Simulation summary

N3≡Ga• dangling bond near the Si3N4/GaN polar-face interfaces, 0.6 Å into the GaN from interface 1, the Ga face, (0001), of GaN against Si3N4, total charge 0, reaction: Ga• + H2 → Ga-H + H
functional: r2SCAN
remark: one path at one site in one model; a route with other bond changes is lower; the released atom ends up bonded, not free; an end point may not be fully relaxed; not checked against measurements
reverse reaction barrier: 0.31 eV

NO-covered Si-terminated NiSi2(111), A = 1.15 nm²
functional: r2SCAN+rVV10//rev-vdW-DF2
remark: not checked against measurements; the surface itself rearranges
mean adsorption energy (per adsorbate, negative for favorable adsorption) at a surface density of 13.0 nm⁻²: -1.67 eV

unsupported 6-cation-layer Hf0.5Zr0.5O2 (110) slab cleaved from the tetragonal P42/nmc phase, indices in the a, b, c = 3.6, 3.6, 5.2 Å setting, Hf/Zr alternating plane by plane, after adsorption of 3 H2O per side per 26 Å² cell
functional: r2SCAN+rVV10
remark: not checked against measurements; some molecules are loosely bound and turn easily; sensitive to the arrangement of H
average bond length of 4-fold coordinated O at the surface with the higher vacuum level: 2.23 Å
average partial charge (Bader) of O with cation coordination number 4 at the higher-vacuum-level termination: -1.33 e
average bond length of OH bonded to 2 cations on the surface with the higher vacuum level: 2.21 Å
average partial charge (Bader) on OH attached to 2 cations on the face where the vacuum level is higher: -0.68 e
mean Bader charge of H2O bound to no cations (at the face with the higher vacuum level): -0.02 e

the gas-phase dissociative ionization e⁻ + Zn(iPr) → Zn⁺ + iPr + 2 e⁻
functional: B2GP-PLYP-D3(BJ)//ωB97X-D3(BJ)
remark: not checked against measurements
thermodynamic threshold (T = 0 K): 9.59 eV

Pt(111)
functional: RPBE
WF: 5.55 eV

HfBr4 adsorbed on TiN(111) terminated by a NH monolayer that continues the N sublattice, associative (non-dissociative) adsorption at 1.08 nm⁻²
functional: rev-vdW-DF2
remark: not checked against measurements; an idealized termination
adsorption energy E_ads (negative = exothermic): -1.45 eV

amorphous InGaZnO_x (In/Ga/Zn molar ratio 2/2/1), O atom (neighbours Ga at 1.84 Å (which has 4 O), In at 2.17 Å (6 O), In at 2.22 Å (6 O)), defect-free quenched configuration #3, spectral broadening 1 eV, measured ZnO peak used as the energy calibration standard
functional: LAK with a full core hole on r2SCAN geometries
remark: not checked against measurements; a learned potential made the glass
peak absorption cross section at the oxygen K edge (1st peak out of 2): 1.13 Mb
O K-edge XANES peak height (absolute cross section, 2nd of 2 peaks): 0.83 Mb

clean Si0.5Ge0.5(100)-p(2×2) with buckled dimers, AsH3 adsorbed, supercell area of 1.22 nm²
functional: transition-state theory on optB88-vdW//r2SCAN+rVV10
remark: not checked against measurements; one random arrangement of the alloy
E_a(molecular desorption, 250 °C) in the Arrhenius rate law: 0.68 eV
log10 k_des (k_des in s⁻¹) for desorption of the intact molecule at 150 °C: 7.5
log10 k_des (k_des in s⁻¹) for desorption of the intact molecule at 250 °C: 9.0
log10 k_des (k_des in s⁻¹) for desorption of the intact molecule at 350 °C: 10.1
log10 k_des (k_des in s⁻¹) for desorption of the intact molecule at 450 °C: 10.8

InClI + Cl channel of gas-phase InCl2I dissociation
functional: CCSD(T)//ωB97X-D3(BJ)
remark: not checked against measurements
0 K bond dissociation energy: 3.64 eV

production of SiCl3⁻ plus AlCl2 by dissociative attachment of a free electron to vapor-phase Al(SiCl3)Cl2
functional: B2GP-PLYP-D3(BJ)//ωB97X-D3(BJ)
remark: not checked against measurements
thermodynamic threshold (T = 0 K): 0.14 eV

a-InGaZnO4, O atom (bonded to 1 In, 1 Ga and 1 Zn; to 3 In, 1 Ga and 1 Zn without the defect; 2.39 Å from the defect) at an O vacancy (charge +2; the missing O was bonded to 2 In and 1 Zn; nearest metals Zn at 2.1 Å, In at 2.2 Å, In at 2.4 Å, Ga at 3.1 Å and Ga at 3.4 Å)
functional: HSE06 on r2SCAN geometries
remark: such values missed their lab check; a learned potential made the glass
¹⁷O QCC (C_Q): 3.28 MHz

gas-phase reaction MoCp2H2 + NH3 → MoCpH2(NH2) + CpH
functional: transition-state theory on r2SCAN-D4//PBE0-D3(BJ)
remark: not checked against measurements; the saddle lies below the separated products; a ground state's spin is unsure; the barrier from the reactants' complex may be much higher
log10 of the rate per molecule in s⁻¹ at a co-reactant partial pressure of 100 Pa and 200 °C: -17.0
log10 of the rate per molecule in s⁻¹ at a co-reactant partial pressure of 100 Pa and 300 °C: -13.6
log10 of the rate per molecule in s⁻¹ at a co-reactant partial pressure of 100 Pa and 400 °C: -11.2

the gas-phase reaction Ru(cymene)(chd) → Ru(cymene) + chd, chd: 1,3-cyclohexadiene, cymene: p-cymene
functional: RPBE//PBE0-D3(BJ)
remark: not checked against measurements
Δ_rH(298 K): 293.7 kJ/mol

monoclinic HfO2(010) between W(110) electrodes, model's 6 Hf atoms bonded to six O in the monoclinic HfO2(010) in a stack
functional: PBEsol on r2SCAN geometries
remark: atoms' shifts narrowly missed their lab check; one small model of the interface; the shift's zero is unsure by a few tenths of an eV; the frozen core made Hf's shifts 21% too large in test molecules
average initial-state Hf 4f XPS shift from the mean binding energy in the monoclinic HfO2(010) region 3–5.5 Å away from the metal: -0.07 eV
lowest hafnium 4f binding-energy shift excluding final-state screening, referred to the average photoemission line in monoclinic-phase HfO2(010) between 3 and 5.5 Å from the metal: -0.27 eV
max ΔBE_initial(Hf 4f) vs. the m-HfO2(010) average at 3–5.5 Å from the metal: 0.20 eV

HCl adsorbed on Ir(111) with an I precoverage of 5.8 nm⁻², A = 1.03 nm²
functional: r2SCAN+rVV10//rev-vdW-DF2
remark: the same calculation in rev-vdW-DF2 missed its lab check on clean surfaces
E_ads (negative if bound): -0.53 eV

gas-phase reaction Hf(CH3)2Cp2 + SiH3OH → Hf(OSiH3)(CH3)Cp2 + CH4, second reactant: a molecular model of a lone silanol, in its smallest model; surface modeled: silica
functional: r2SCAN-D4//ωB97X-D3(BJ)
remark: not checked against measurements
Δ_rH(298 K): -198.1 kJ/mol